Na5OsO6 (C2/m)
functional: PBEsol+U
electronic contribution to the dielectric constant: 8.90
lattice contribution to the permittivity ε_latt: 9.29
refractive index (RI): 2.98
birefringence: 1.605
normal-incidence reflectance below the band gap: 0.248
optical polarizability: 24.8 Å³ per formula unit

S4Sc2Sr (Pnma)
functional: r²SCAN
directionally averaged linear thermal expansion coefficient αL at 1000 K: 12.2 ppm/°C
directionally averaged linear thermal expansion coefficient αL at 1300 K: 12.3 ppm/°C